Simulation summary

MVS run on tetragonal ordered Tl2Cd0.5Hg0.5SiTe4 in No. 111 finished: strong-absorption onset (α = 10 μm⁻¹) = 2.200 eV, reflectance at 589 nm = 32.70 %, real part of the complex refractive index at 589 nm = 3.627, real part of the complex refractive index at 193 nm = 1.527, k at 193 nm = 2.235